Computed values

potassium triniobate (space group Cmcm), vacancy on the oxygen sublattice, 8f (0, 0.3, 0.59), growth conditions giving the lowest defect formation energy; r2SCAN with HSE06 band edges (remark: further charges may be stable); E$_{form}$ at the VBM (q = +1): -1.11 eV
AlCo$_{6}$La$_{12}$ (space group Im-3); r²SCAN; mean spins by Hirshfeld partitioning (Co): 0.84 μB
GaFe$_{2}$Si (space group P4/mmm); r²SCAN; θ$_{CW}$: 6.5 K
RhCu$_{3}$O$_{6}$ (space group R3); r²SCAN; magnon stiffness constant D: 783 meV Å²; magnetic exchange stiffness (A$_{ex}$): 6.4 pJ/m
La$_{4}$As$_{2}$O$_{4}$S$_{5}$ (space group P1); r2SCAN with spin–orbit coupling; relaxation-time-normalized electrical conductivity of the undoped crystal at 900 K: 3e-05 ×10¹⁸ per Ω m s
AlCuSr$_{2}$ (space group Amm2); r²SCAN; total magnetic moment per atom: 0.00 μ_B/atom
TiYSb (space group I4/mmm); r²SCAN; θ$_{CW}$: -18 K
Hf$_{3}$Sr$_{2}$O$_{8}$ (space group C2/m), hafnium-site niobium, Wyckoff position 4h (0, 0.26, 0.5), at the chemical potential limit most favourable to the defect; r2SCAN with HSE06 band edges; defect formation energy at mid-gap: -0.82 eV
V$_{4}$Si$_{4}$O$_{13}$ (space group P-1); r2SCAN+U shifted to the HSE06 gap; 589 nm absorption coefficient due to k-conserving transitions: 4.7 per μm
IrMn$_{8}$Nb$_{3}$ (space group P3m1); r²SCAN; V$_{zz}$ at the Ir nucleus: -4.33 ×10²¹ V/m²; asymmetry parameter of the electric field gradient at Ir: 0.84; unsigned quadrupole coupling constant (QCC) of Ir: 85.4 MHz; maximum iridium nuclear quadrupole resonance (NQR) frequency: 47.5 MHz
UNa$_{2}$F$_{8}$ (space group I4/mmm); GW (G0W0@r2SCAN); calculated bandgap: 6.26 eV
Sr5PdPt (space group P21/m); r²SCAN; V$_{zz}$ at the Pt nucleus: -7.14 ×10²¹ V/m²; asymmetry parameter of the electric field gradient at Pt: 0.72
Al$_{7}$Au$_{3}$Er (space group R-3c), 197Au Mössbauer spectrum; r²SCAN; electric quadrupole splitting at the gold nucleus: -0.71 mm/s; V$_{zz}$ at the Au nucleus: -6.00 ×10²¹ V/m²; asymmetry parameter of the electric field gradient at Au: 0.84
IrSn$_{2}$ deposited on InGaAs$_{2}$(001); r²SCAN; interface energy per unit area: 0.89 J/m^2
Bi$_{2}$BaO$_{4}$ (space group C2/m), interstitial barium; r2SCAN+rVV10 with HSE06 band edges (remark: further charges may be stable); transition level ε(0/+1) measured from the VBM: 3.69 eV
monoclinic zirconium oxide, calcium-nitrogen pair (Ca$_{\mathrm{Zr}}$–N$_{\mathrm{O}}$); PBE0 (remark: the host may rearrange around Ca_Zr–N_O(0)); transition level ε(0/+1) measured from the VBM: 2.55 eV; transition level ε(−3/0) measured from the VBM: 2.87 eV
PaIn$_{2}$Hg$_{2}$I$_{6}$ (space group C2/m); r2SCAN+rVV10; V$_{zz}$ at the Hg nucleus: -3.15 ×10²¹ V/m²; asymmetry parameter of the electric field gradient at Hg: 0.90; unsigned quadrupole coupling constant (QCC) of Hg: 29.5 MHz; maximum mercury nuclear quadrupole resonance (NQR) frequency: 16.6 MHz
Sr3Ti2TaO9 (space group P-3m1); r2SCAN+U; formation energy relative to the convex hull: 2 meV per atom
Ba2Ge (space group Pnma); HSE06 with spin–orbit coupling; Seebeck coefficient along b at zero doping and T = 900 K: 5 μV/K
Ti(10-11)–ML SnSe interface; r2SCAN+rVV10 (remark: the sheet didn't stay whole); vertical distance between the monolayer and the surface: 1.567 Å
rhombohedral lanthanum aluminum oxide, vacancy-vacancy pair (V$_{\mathrm{O}}$–V$_{\mathrm{O}}$); r²SCAN; metastable transition level ε(+3/+4) measured from the VBM: 2.64 eV; metastable transition level ε(+2/+3) measured from the VBM: 2.58 eV
NpSi (space group Cmcm); r²SCAN; formation energy relative to the convex hull: 24 meV per atom
In$_{4}$Au$_{2}$Sr (space group Cmmm); r²SCAN; V$_{zz}$ at the Au nucleus: -20.2 ×10²¹ V/m²; asymmetry parameter of the electric field gradient at Au: 0.04
LaIr (space group Cmcm), 193Ir Mössbauer spectrum; r²SCAN; electric quadrupole splitting at the iridium nucleus: 2.89 mm/s; V$_{zz}$ at the Ir nucleus: 18.7 ×10²¹ V/m²; asymmetry parameter of the electric field gradient at Ir: 0.17
NiNbB$_{3}$ (space group Cmcm); r²SCAN; compression modulus: 281 GPa
La$_{4}$SbP$_{2}$ (space group Cmcm); r2SCAN+rVV10; ρλ along the worst axis: 90.9 ×10⁻¹⁶ Ω m²
MnZr$_{5}$ (space group P4/mmm); r2SCAN with spin–orbit coupling; magnetocrystalline anisotropy K: 0.60 MJ/m³; anisotropy energy E$_{ani}$: 0.49 meV per magnetic atom; magnetocrystalline anisotropy field μ₀H_A: 5.1 T; magnetic hardness parameter √(K/(μ₀M_s²)): 2.93; theoretical limit of the magnetic energy product (BH)_max: 17 kJ/m³
UAgLi$_{2}$Br$_{8}$ (space group P-1); r2SCAN+U shifted to the HSE06 gap; 589 nm absorption coefficient due to k-conserving transitions: 8.9 per μm
SrFe$_{2}$IrO$_{8}$ (space group P-1); r2SCAN+U; V$_{zz}$ at the Ir nucleus: -9.43 ×10²¹ V/m²; asymmetry parameter of the electric field gradient at Ir: 0.31; unsigned quadrupole coupling constant (QCC) of Ir: 186 MHz; maximum iridium nuclear quadrupole resonance (NQR) frequency: 94.5 MHz
SnAuCu$_{14}$ (space group Amm2), 197Au Mössbauer spectrum; r²SCAN; electric quadrupole splitting at the gold nucleus: -1.11 mm/s; V$_{zz}$ at the Au nucleus: -10.1 ×10²¹ V/m²; asymmetry parameter of the electric field gradient at Au: 0.48
InBiS$_{2}$ (space group R3m); r2SCAN+rVV10; per-axis rms displacement of Bi atoms from equilibrium at 0 K: 0.037 Å; per-axis rms displacement of In atoms from equilibrium at 0 K: 0.053 Å; per-axis rms displacement of S atoms from equilibrium at 0 K: 0.058 Å
HgAg$_{2}$GeS$_{4}$ (space group I-42m); r²SCAN; V$_{zz}$ at the Hg nucleus: 16.1 ×10²¹ V/m²; asymmetry parameter of the electric field gradient at Hg: 0.00; unsigned quadrupole coupling constant (QCC) of Hg: 151 MHz; maximum mercury nuclear quadrupole resonance (NQR) frequency: 75.5 MHz